Computed values

HSE06 predicts that O_i–O_i in polar orthorhombic hafnium oxide in Pca2_1 (charge -1, spin 1/2, about C1 symmetry, nucleus: O with 1 O at 2.01 Å and 3 Hf at 2.05 to 2.29 Å, part of the defect, 2.01 Å from the atom with the most spin) (remark: this charge is never the stable one; the electron may be partly the host's own) has a PAW-sphere p spin population of the atom of 0.319 electrons.
HSE06 gives C on Al's site next to Ga on Al's site in alpha-Al2O3 in R-3c (charge 0, spin 1/2, about C1 symmetry, nucleus: O with 1 C at 1.38 Å, 2 Al at 1.95 to 2.15 Å and 1 Ga at 2.23 Å, 1.38 Å from the atom with the most spin) (remark: this charge is never the stable one) a PAW-sphere p spin population of the atom of 0.041 electrons.
HSE06 predicts that Ir on Zr's site in monoclinic ZrO2 in P21/c (charge +3, spin 2, about C1 symmetry, nucleus: O with 1 Ir at 1.94 Å and 3 Zr at 2.31 to 2.76 Å, 1.94 Å from the atom with the most spin) has a PAW-sphere p spin population of the atom of 0.234 electrons.
HSE06 predicts that C_O–Li_i in monoclinic gallium oxide (charge 0, spin 1/2, on the O site with 4 Ga at a mean 2.01 Å, about C1 symmetry, nucleus: O with 4 Ga at 1.87 to 2.12 Å, 3.09 Å from the atom with the most spin) (remark: this charge is never the stable one) has a PAW-sphere p spin population of the atom of 0.031 electrons.
HSE06 predicts that Ge_Al–Li_Al in w-aluminum nitride (charge +1, spin 1, about C1 symmetry, nucleus: N with 3 Al at 1.89 to 1.90 Å and 1 Li at 2.30 Å, 3.45 Å from the atom with the most spin) (remark: the ground state is unsure) has a PAW-sphere p spin population of the atom of 0.482 electrons.
HSE06 predicts that Mn on Ga's site next to a vacancy of Ga in wurtzite GaN in P63mc (charge +2, spin 5/2, about Cs symmetry, nucleus: N with 3 Ga at 1.93 Å, 3.89 Å from the atom with the most spin, mean of 2 alike) (remark: a state with opposed spins is lower; the ground state is unsure) has a PAW-sphere p spin population of the atom of 0.552 electrons.